ordered PbZr0.5Ti0.5O3 (R3m)
functional: r2SCAN, static, by perturbation theory
maximum static nonlinear optical coefficient d over all directions for parallel polarisations: 14.82 pm/V
d_powder(ω = 0): 8.37 pm/V